amorphous SiO2 surface bearing 4.1 OH groups per nm², reaction O-H* + HfCl4 → O-HfCl3* + HCl at a full inhibitor layer of 1,2,4-triazole (bound by triazole + OH* → C2H2N3* + H2O; 3.4 per nm²), A = 1.45 nm² per cell by r2SCAN+rVV10 (remark: one patch of a glass that a learned potential made; the slab has a lower form) → reacting H-Cl distance at the transition state 1.43 Å, reacting Hf-O distance at the transition state 2.23 Å, reacting O-H distance at the transition state 1.43 Å, reacting Hf-Cl distance at the transition state 2.69 Å
monoclinic hafnia (P2_1/c), Mn_Hf, charge +2, spin 5/2, about C1 symmetry, nucleus: O with 1 Mn at 1.88 Å and 3 Hf at 2.18 to 2.31 Å, 1.88 Å from the atom with the most spin by PBEsol on HSE06 geometries → isotropic ¹⁷O hyperfine coupling a 0.73 MHz, axial ¹⁷O hyperfine coupling b (A∥ = a + 2b) 1.72 MHz, quadrupole coupling eQVzz/h of ¹⁷O -3.70 MHz, net spin on the atom (in its Voronoi cell) 0.028 electrons
porous organosilicate glass (SiCOH) with two methyl groups to three Si (modelled as Si27C18O45H54), reaction Si-O + NH3 → Si-NH2 + H-O of one molecule with one Si-O bond, mean over 3 typical bonds by r2SCAN+rVV10 (remark: this method missed its lab check on reaction energies; the glass is a bond-switching model) → reaction energy (from the free gas and the empty glass, negative if favourable) 0.51 eV
the gas-phase dissociative ionization e⁻ + V(OMe)4 → V(OMe)3⁺ + OCH3 + 2 e⁻ by PBE0-D3(BJ)//ωB97X-D3(BJ) (remark: not checked against measurements) → thermochemical threshold energy at 0 K 9.94 eV
aqueous reaction in which H2O2 oxidizes the germanium cluster model Ge(GeH3)2F-H at its Ge–H bond, explicit solvation by 3 extra waters, 1 molar etchant, oxidation in more than one elementary step by ωB97M-V/SMD//B3LYP-D4 (remark: this method missed its lab check; probably too high, as this functional overestimates saddles with a long O-O bond) → Gibbs energy of the second transition state relative to the separated reactants (H-O forms, Ge-H breaks and O-O breaks, 25 °C) 144.5 kJ/mol
the gas-phase dissociative ionization e⁻ + RhCp(py) → RhCp⁺ + pyridine + 2 e⁻, py: pyridine by r2SCAN-D4//ωB97X-D3(BJ) (remark: not checked against measurements) → thermochemical threshold energy at 0 K 8.77 eV
SiI2* on the Ni-terminated δ-Ni2Si(100) surface (axes b < a < c) by r2SCAN+rVV10//rev-vdW-DF2 (remark: the same calculation in rev-vdW-DF2 missed its lab check; a bond is so stretched that an adsorbate may be little more than its pieces) → adsorption energy (negative if bound) -3.99 eV, formation energy (against HI(g), SiH4(g) and H2(g)) -3.81 eV
surface decomposition of PF3* to PF2* + F* on the Si termination of tetragonal-phase MoSi2(112) by harmonic transition-state theory on r2SCAN+rVV10//rev-vdW-DF2 (remark: the same calculation in rev-vdW-DF2 missed its lab check on barriers) → log10 of the forward rate constant in s⁻¹ (200 °C) 11.7, log10 of the forward rate constant in s⁻¹ (300 °C) 11.9, log10 of the forward rate constant in s⁻¹ (400 °C) 12.0, log10 of the backward rate constant in s⁻¹ (300 °C, per site at unit coverages) 0.1, log10 of the reaction probability per collision from the gas (300 °C) -0.6
lone Zn atom on a substrate-free pristine hexagonal bilayer SiO2 membrane, at its adsorption site by r2SCAN+rVV10 → Bader charge of Zn 0.04 e, Hirshfeld moment of Zn 0.00 μB, net spin moment 0 μB, shortest Zn-O distance 3.66 Å, shortest Zn-Si distance 4.33 Å
tetragonal titanium beryllide, r2SCAN-relaxed structure by PBEsol + Boltzmann transport with a constant mean free path (remark: the same calculation in r2SCAN missed its lab check; so anisotropic that a polycrystal's value can lie far from the mean) → apparent carrier density from the size of the mean Hall coefficient at 295 K 2.19 ×10²² cm⁻³, Hall mobility at 295 K per nm of mean free path 2.33 cm²/(V s)
Ir (Fm-3m), P trapped at a vacancy, P next to 12 Ir, including the vacancy's formation, P taken from P2 gas by DFT (r2SCAN) (remark: not checked against measurements) → solution energy (without zero-point energy) 0.31 eV, solution energy (with zero-point energy) 0.31 eV
amorphous In-Ga-Zn oxide (In:Ga:Zn = 1:3:6), Zn atom (bonded to 4 O; 3.79 Å from the defect) at an O vacancy (charge 0; the missing O was bonded to 1 Ga and 2 Zn; nearest metals Ga at 1.5 Å, Zn at 1.6 Å, Zn at 2.6 Å, Ga at 2.9 Å and Zn at 3.7 Å) by DFT (r2SCAN) (remark: not checked against measurements; a learned potential made the glass; includes a lasting rearrangement of the glass; with the core hole its sign may differ) → initial-state Zn 1s binding-energy shift (relative to its element's mean in the defect-free film) 0.40 eV, initial-state Zn 1s binding-energy shift (relative to the same atom without the defect) -0.18 eV
aluminum antimonide (AlSb), Cr_Al, using elemental reference phases for the atomic chemical potentials by hybrid DFT (HSE06) (remark: a hybrid suits this metal reservoir poorly; not checked against measurements) → formation energy with Fermi level in mid gap 1.37 eV, most stable charge with Fermi level in mid gap -1 e, formation energy with Fermi level at valence band top (charge +1) 1.66 eV, formation energy with Fermi level at valence band top (charge 0) 1.70 eV, formation energy with Fermi level at valence band top (charge -1) 2.25 eV, formation energy with Fermi level at valence band top (charge -2) 3.62 eV
aqueous [Mo(H2PO4)(H2O)5]²⁺, octahedral, quartet, ligand bound by 1 phosphoryl O, protonated at phosphoryl O ×2; ligand, in any protonation state: phosphate by B3LYP-D4/C-PCM with 12 explicit outer waters → mean bond length from Mo to the ligand's phosphoryl O 2.079 Å, mean bond length from Mo to water 2.146 Å, number of hydrogen bonds donated to the outer waters 10, number of hydrogen bonds accepted from the outer waters 3
the reaction Ir(cyclo[CCH2CH2CHCHCH2CH2CH])(EtCp)* → Ir(EtCp)* + cyclo[CCH2CH2CHCHCH2CH2CH]* on Si-terminated IrSi(011) (axes b < a < c) by rev-vdW-DF2 (remark: this method missed its lab check; the path may rise further; the barrier may be far too high, as the path may not begin at the reactant's lowest pose; only an estimate, as no saddle converged) → activation barrier from the adsorbed reactant 1.62 eV
two-atom system of uncharged Ne and W in free space, most stable electronic state found, E = 0 for the dissociated atoms by scalar-relativistic PBE0 (remark: not checked against measurements) → interaction energy (0.25 Å apart) 7069.8 eV, interaction energy (0.3 Å apart) 4541.2 eV, interaction energy (0.35 Å apart) 3012.5 eV, interaction energy (0.4 Å apart) 2079.8 eV, interaction energy (0.45 Å apart) 1482.5 eV, interaction energy (0.5 Å apart) 1078.0 eV
clean NiSi(010) (Pnma setting, b the shortest axis), N atom (in H7NSi3; bonded to 3 Si, and to Si of the surface) of reacted trisilylamine (split into H7NSi3 (on Ni and Si), H (on Si) and H (on Ni)), coverage 0.89 × 10¹⁴ cm⁻² by PBEsol ΔSCF on r2SCAN+rVV10 geometries (remark: not checked against measurements; the thin slab distorts; the surface is metastable, as it has a lower form; other products may be lower) → core-level N 1s binding-energy shift (relative to N bonded to 3 Si in gaseous SiH3(NSi2H6), after adding the adsorbate-free surface's work function) -0.75 eV
α-aluminum oxide (R-3c), Ir_Al, energetically preferred configuration in each charge state by DD-r2SCAN (remark: the supercell may bias an open shell's anisotropy; not checked against measurements) → slope of the formation energy with tensile biaxial strain in the (001) plane (charge +2, Fermi level at the valence band top) -38 meV/%, slope of the formation energy with tensile strain under uniaxial stress along [100] (charge +2, Fermi level at the valence band top, minimum over orientations) -29 meV/%, slope of the formation energy with tensile strain under uniaxial stress along [100] (charge +2, Fermi level at the valence band top, maximum over orientations) 11 meV/%
F⁻ + CH3CHF⁺ ion-pair channel of gas-phase CH3CHF2 under electron impact, parent molecule: 1,1-difluoroethane by r2SCAN-D4//ωB97X-D3(BJ) (remark: not checked against measurements) → thermochemical threshold energy at 0 K 9.67 eV
am-InGaZnO4, O atom (bonded to 1 In, 2 Ga and 1 Zn; 2.72 Å from the defect) at an O vacancy (charge 0; the missing O was bonded to 2 Ga and 1 Zn; nearest metals Ga at 1.6 Å, Ga at 1.6 Å, Zn at 2.0 Å, Zn at 3.8 Å and In at 3.8 Å) by LAK on r2SCAN geometries (remark: such values missed their lab check; a learned potential made the glass) → quadrupole coupling C_Q of ¹⁷O 3.67 MHz
F interstitial in amorphous In-Ga-Zn-O (In:Ga:Zn = 3:1:2), charge state -1, fluoride ion, bond lengths F–Ga 1.83 Å and F–In 2.24 Å by DFT (r2SCAN) (remark: a learned potential made the glass) → highest harmonic wavenumber of the defect's atoms, with the host held 511 cm-1, Bader charge of that F -0.79 e
surface reaction cyclo[CH(O)CHCHCHCHCH](ads) → cyclo[CCH(O)CHCHCHCH](ads) + H(ads) on Ru(10-11) by optB88-vdW//rev-vdW-DF2 (remark: not checked against measurements) → reaction energy (each species adsorbed separately) 0.13 eV
an adlayer of NH3 on Al-terminated Al3Ta(110), 1.4 nm² cell by optB88-vdW//rev-vdW-DF2 (remark: not checked against measurements) → mean adsorption energy per adsorbate (negative if bound) (0.7 per nm²) -0.86 eV, mean adsorption energy per adsorbate (negative if bound) (2.9 per nm²) -0.72 eV, mean adsorption energy per adsorbate (negative if bound) (4.3 per nm²) -0.65 eV, mean adsorption energy per adsorbate (negative if bound) (5.7 per nm²) -0.55 eV
amorphous InGaZnO_x (In/Ga/Zn molar ratio 1/1/2), O atom (bonded to 1 In, 1 Ga and 1 Zn; 2.85 Å from the defect) at an O vacancy holding one H (charge +1; as H on metal; the missing O was bonded to 1 In, 1 Ga and 1 Zn; nearest metals Ga at 1.6 Å, In at 2.1 Å, Zn at 2.4 Å, Zn at 3.2 Å and Zn at 3.3 Å) by HSE06 on r2SCAN geometries (remark: such values missed their lab check; a learned potential made the glass) → quadrupole coupling C_Q of ¹⁷O 6.09 MHz
the aqueous cleavage of the Si-N bond of Si(NHSiH3)F2-NHSiH3 (a cluster model of silicon nitride) by water (helped by H3PO4), 3 further explicit waters, etchant at 1 mol/L, associative path by ωB97M-V/C-PCM//B3LYP-D4 (remark: this method missed its lab check) → Gibbs energy of the third intermediate relative to the separated reactants (adduct, 25 °C) 19.1 kJ/mol, Gibbs energy of the fourth transition state relative to the separated reactants (Si-O forms, 25 °C) 40.1 kJ/mol, Gibbs energy of the fourth intermediate relative to the separated reactants (adduct, 25 °C) -8.3 kJ/mol, Gibbs energy of the fifth intermediate relative to the separated reactants (adduct, 25 °C) -33.0 kJ/mol, Gibbs energy of the sixth transition state relative to the separated reactants (Si-O breaks and 3 H transfers, 25 °C) 41.6 kJ/mol, Gibbs energy of the sixth intermediate relative to the separated reactants (adduct, 25 °C) 16.6 kJ/mol
4H-silicon carbide, Sc_C, Wyckoff position 2b, coordinated by 4 Si at an average distance of 1.88 Å, chemical potentials referenced to the elemental phases (Δμ_i = 0) by hybrid DFT (HSE06) (remark: a lower state may be missing; a hybrid suits this metal reservoir poorly; not checked against measurements) → formation energy with Fermi level at valence band top (charge -1) 11.46 eV
Ga-Zn-O in the amorphous phase (Ga:Zn at. ratio 5:1), O atom (bonded to 2 Ga and 2 Zn; 2.66 Å from the defect) at an O vacancy holding two H (charge 0; as two H on metals; the missing O was bonded to 2 Ga and 2 Zn; nearest metals Zn at 1.8 Å, Ga at 2.0 Å, Ga at 2.1 Å, Zn at 2.3 Å and Ga at 3.3 Å) by LAK on r2SCAN geometries (remark: such values missed their lab check; a learned potential made the glass) → quadrupole coupling C_Q of ¹⁷O -3.13 MHz
bixbyite indium(III) oxide (Ia-3), Cr_In, 6-coordinate In site, mean In–O bond length 2.19 Å, spin-only moments 1 μB (charge +2) and 2 μB (charge +1) by HISS (remark: the carrier changes its orbital on the way; the host also self-traps holes; such barriers missed their lab check, and real ones can be far lower) → classical capture barrier from the configuration-coordinate curves (hole capture at charge +1) 0.09 eV, Marcus capture barrier (hole capture at charge +1) 0.08 eV
pentatitanium trisilicide (Ti5Si3) (P6_3/mcm), C_i by DFT (r2SCAN) (remark: not checked against measurements) → formation energy relative to that of C's most stable site (extreme Ti-rich limit, where a native defect costs no energy) 0.00 eV, formation energy relative to that of C's most stable site (extreme Si-rich limit, where a native defect costs no energy) 0.00 eV, formation energy relative to that of C's most stable site (chemical potentials midway between their two extremes) 0.00 eV
SiCl2(a) → SiCl(a) + Cl(a) on the Si-terminated (10-12) face of NbSi2 by harmonic transition-state theory on rev-vdW-DF2 (remark: this method missed its lab check on barriers) → log10 of the forward rate constant in s⁻¹ (200 °C) 10.2, log10 of the forward rate constant in s⁻¹ (300 °C) 10.6, log10 of the forward rate constant in s⁻¹ (400 °C) 10.9, log10 of the backward rate constant in s⁻¹ (300 °C, per site at unit coverages) 3.5, log10 of the reaction probability per collision from the gas (300 °C) 0.0
LaPd2Si2 (I4/mmm), single-crystalline, specularity parameter p = 0, average over crystal orientations by PBEsol + a Boltzmann size-effect model (remark: not checked against measurements; its bulk resistivity comes from a calculation that missed its lab check) → thin-film resistivity at 295 K (5 nm thick) 35.1 μΩ cm, thin-film resistivity at 295 K (10 nm thick) 28.4 μΩ cm, thin-film resistivity at 295 K (20 nm thick) 24.8 μΩ cm, thin-film resistivity at 295 K (50 nm thick) 22.7 μΩ cm
dissociative ionization of gaseous ZnH(SiH3) into Zn(SiH3) + H⁺ + 2 e⁻ by electron impact by B2GP-PLYP-D3(BJ)//ωB97X-D3(BJ) (remark: not checked against measurements) → thermochemical threshold energy at 0 K 16.69 eV